Computed values

r2SCAN + T-matrix gives a strontium atom occupying a silicon lattice site (SrSi) in 4H-SiC (polytype 4H, cubic (k) Si lattice site, charge state q = -2) (remark: not checked against measurements; the defect's scattering is probably a little low; a weak resonance can come from the cell's size) a resonant frequency of phonon–defect scattering of 3.3 THz.

HSE06 (partly with r2SCAN force constants) + T-matrix predicts that a substitutional indium atom (InC) in C [Fd-3m] (net charge: +1, number of unpaired electrons: 2) (remark: not checked against measurements; leaves out scattering by the defect's spin or reorientation; rough, as its spin state depends on the k-points) has a resonant frequency of phonon–defect scattering of 5.3 THz.

r2SCAN + T-matrix predicts that a vanadium atom occupying an aluminum lattice site in AlN (neutral charge state, spin magnetic moment 2 μB) (remark: not checked against measurements; leaves out scattering by the defect's spin or reorientation) has a resonant frequency of phonon–defect scattering of 4.6 THz.

r2SCAN + T-matrix gives Er on Si's site in diamond cubic Si [Fd-3m] (charge -1, Er relaxed off the site) (remark: not checked against measurements; rough, as an atom is too loosely held to be harmonic) a resonant frequency of phonon–defect scattering of 0.98 THz.

HSE06 (partly with r2SCAN force constants) + T-matrix gives an indium atom occupying a beryllium lattice site (InBe) in wurtzite BeO (q = +1) (remark: not checked against measurements; the defect's scattering is probably a little low; a weak resonance can come from the cell's size; from a small supercell, whose images affect the defect strongly) a resonant frequency of phonon–defect scattering of 3.5 THz.

r2SCAN + T-matrix gives La on Si's site in beta-Si3N4 [P63/m] (charge -1, La relaxed off the site, like an interstitial beside a vacancy) (remark: not checked against measurements; the defect's scattering is probably a little low; a weak resonance can come from the cell's size; this method makes the pure crystal's conductivity far too high) a resonant frequency of phonon–defect scattering of 2.3 THz.

HSE06 (partly with r2SCAN force constants) + T-matrix gives Sn on P's site in zinc-blende BP [F-43m] (charge -1) (remark: not checked against measurements) a resonant frequency of phonon–defect scattering of 4.3 THz.